Computed values

Crystal & System & Functional & Result \\
\hline
product complex of the gas-phase protolysis Rh(CH2CHCHCH2)Cp + HI → Rh(CH2CHCHCH2)I + CpH & S = 0 & ωB97X-D3(BJ) & Rh–C distance (bond broken in the reaction) 2.14 angstrom; Mayer bond order (MBO) of the Rh–C bond cleaved during the reaction 2.21; H–I distance (bond broken in the reaction) 2.79 angstrom; Mayer bond order (MBO) of the H–I bond cleaved during the reaction 0.00; separation of the rhodium and iodine atoms between which the reaction forms a bond 2.67 angstrom; Rh–I Mayer BO (bond made in the reaction) 0.77 \\
the product complex of the gas-phase protolysis Rh(MeCp)(chd) + HBr → Rh(chd)Br + MeCpH & singlet; MeCpH: 1-methylcyclopentadiene, chd: 1,3-cyclohexadiene & ωB97X-D3(BJ) & Rh–C distance (bond broken in the reaction) 2.14 angstrom; Mayer bond order (MBO) of the Rh–C bond cleaved during the reaction 2.02; H–Br distance (bond broken in the reaction) 2.59 angstrom; Mayer bond order (MBO) of the H–Br bond cleaved during the reaction 0.00; separation of the rhodium and bromine atoms between which the reaction forms a bond 2.53 angstrom; Rh–Br Mayer BO (bond made in the reaction) 0.71 \\
gas-phase silylation Rh(EtCp)(cod) + SiH4 → Rh(SiH3)(cod) + EtCpH & EtCpH: 1-ethylcyclopentadiene, cod: 1,5-cyclooctadiene & ωB97X-D3(BJ) & first reactant's reacting Rh–C bond length 2.21 angstrom; first-reactant Mayer bond order for the Rh–C bond that undergoes reaction 1.80; Rh Hirshfeld charge (first reactant) 0.35 e; internuclear distance of the reacting H–Si bond in the second reactant 1.48 angstrom; Mayer's bond order for the reacting hydrogen-silicon bond in the second-listed reactant 0.96 \\